DFT results

r²SCAN+rVV10 run on β-Si3N4(0001) with 6.0 NH2/nm² and 6.0 NH/nm², band of the antisymmetric N-H stretch of NH2 bonded to Si (one mode per cell) at the reacting site after the step Mo(CO)6 → Mo(CO)5* + CO, cell area 1.5 nm² (remark: the product may have lower forms) finished: average length of the stretching bonds = 1.013 Å, Cartesian interatomic force constant along the bond = 41.5 eV/Å²